Computed values

Calculations on KMo2SbO8 (space group P-1) with hybrid DFT (HSE06) yield a computed energy gap of 3.41 eV.

Calculations on CaCu (space group P2₁/m) with DFT (r2SCAN) yield a computed energy gap of 0.00 eV.